Computed values

## ZnC [P63/mmc]
r2SCAN+rVV10 results
imaginary part of the dielectric constant due to interband transitions at 0.5 eV: 12
imaginary part of the dielectric constant due to interband transitions at 0.75 eV: 14
imaginary part of the dielectric constant due to interband transitions at 1 eV: 5.8
imaginary part of the dielectric constant due to interband transitions at 1.25 eV: 4.6
imaginary part of the dielectric constant due to interband transitions at 1.5 eV: 4.0
imaginary part of the dielectric constant due to interband transitions at 2 eV: 5.5